Simulation summary

amorphous HfO2 with 6.7 OH per nm², HfCl4 adsorbed on a full inhibitor layer of p-toluidine (bound by toluidine + OH* → C7H8N* + H2O; 4.2 per nm²), 1.19 nm² cell, gas at 10 Pa by transition-state theory on HSE06-D3(BJ)//r2SCAN+rVV10 (remark: not checked against measurements; one patch of a glass that a learned potential made; with estimated vibrations) => log10 of the equilibrium fractional coverage of the molecular (non-dissociated) precursor state at 250 °C, ignoring its reactions -8.7
clean (110) facet of W, tris(dimethylamino)silane adsorbed on a full inhibitor layer of aniline (bound by aniline → C6H6N* + ½ H2; 2.7 per nm²), less one molecule per cell,, supercell area 1.48 nm², p$_{gas}$ = 10 Pa by transition-state theory on rev-vdW-DF2//r2SCAN+rVV10 (remark: not checked against measurements; with estimated vibrations) => log10 of the equilibrium fractional coverage of the molecular (non-dissociated) precursor state at 250 °C, ignoring its reactions -6.2
clean TiN(100) surface, Mo(CO)6 adsorbed on a full inhibitor layer of methanesulfonic acid (bound by MeSO3H → CH3SO3* + ½ H2; 5.6 per nm²), less one molecule per cell,, supercell area 1.78 nm², p$_{gas}$ = 10 Pa by transition-state theory on rev-vdW-DF2//r2SCAN+rVV10 (remark: not checked against measurements; with estimated vibrations) => log10 of the equilibrium fractional coverage of the molecular (non-dissociated) precursor state at 250 °C, ignoring its reactions -6.9
clean (0001) facet of Ru, (cyclopentadienyl)tris(dimethylamido)hafnium adsorbed on a full inhibitor layer of butyl(dimethylamino)dimethylsilane (bound by SiMe2(nBu)(NMe2) → SiC8H20N* + ½ H2; 1.9 per nm²), less one molecule per cell,, supercell area 1.57 nm², p$_{gas}$ = 10 Pa by transition-state theory on rev-vdW-DF2//r2SCAN+rVV10 (remark: not checked against measurements; with estimated vibrations) => log10 of the equilibrium fractional coverage of the molecular (non-dissociated) precursor state at 250 °C, ignoring its reactions -3.2
clean (110) facet of Cu, MoCl5 adsorbed, supercell area 1.08 nm², p$_{gas}$ = 10 Pa by transition-state theory on r2SCAN+rVV10 => log10 of the equilibrium fractional coverage of the molecular (non-dissociated) precursor state at 250 °C, ignoring its reactions 0.0
clean (110) facet of Mo, MoCl5 adsorbed on a full inhibitor layer of phenylphosphonic acid (bound by PhPO3H2 → PC6H6O3* + ½ H2; 2.0 per nm²), supercell area 1.54 nm², p$_{gas}$ = 10 Pa by transition-state theory on rev-vdW-DF2//r2SCAN+rVV10 (remark: not checked against measurements; each molecule is taken to wait as the bound ion; the adsorbed precursor is ionized, so this holds only at about one per cell; with estimated vibrations) => log10 of the equilibrium fractional coverage of the molecular (non-dissociated) precursor state at 400 °C, ignoring its reactions 0.0
F-terminated amorphous SiO$_2$ (4.1 F nm⁻²), tetrakis(ethylmethylamido)hafnium adsorbed, supercell area 1.45 nm², p$_{gas}$ = 10 Pa by transition-state theory on ωB97M-V//r2SCAN+rVV10 (remark: not checked against measurements; one patch of a glass that a learned potential made; the slab has a lower form) => log10 of the equilibrium fractional coverage of the molecular (non-dissociated) precursor state at 250 °C, ignoring its reactions -5.7
amorphous Si3N4 with 4.3 NH2 and 4.3 NH per nm², bis(ethylcyclopentadienyl)ruthenium adsorbed on a full inhibitor layer of 1,2-ethanedithiol (bound by ethanedithiol + NH2* → C2H5S2* + NH3; 3.4 per nm²), less one molecule per cell,, 1.16 nm² cell, gas at 10 Pa by transition-state theory on ωB97M-V//r2SCAN+rVV10 (remark: not checked against measurements; one patch of a glass that a learned potential made; the reference layer relaxed to a lower form; the slab has a lower form; with estimated vibrations) => log10 of the equilibrium fractional coverage of the molecular (non-dissociated) precursor state at 250 °C, ignoring its reactions -5.9